* Ti in place of one Si atom 4.5 Å below the Si-terminated hexagonal MoSi2(10-11) surface: rev-vdW-DF2 (remark: this method missed its lab check on pure metals) substitution energy (Ti taken from solid Ti, Si returned to solid Si) 0.49 eV
* non-crystalline In–Ga–Zn oxide with [In]:[Ga]:[Zn] = 10:1:1, In atom (bonded to 6 O; to 4 O without the defect; 3.44 Å from the defect) at an O vacancy (charge +2; the missing O was bonded to 3 In; nearest metals In at 1.7 Å, In at 2.3 Å, In at 2.4 Å, In at 3.1 Å and In at 3.3 Å): r2SCAN (remark: not checked against measurements; a learned potential made the glass; includes a lasting rearrangement of the glass; without the cell's charged background, about 0.2 eV higher per unit of positive charge; with the core hole its sign may differ) initial-state In 1s binding-energy shift (relative to its element's mean in the defect-free film) 0.38 eV, initial-state In 1s binding-energy shift (relative to the same atom without the defect) -0.25 eV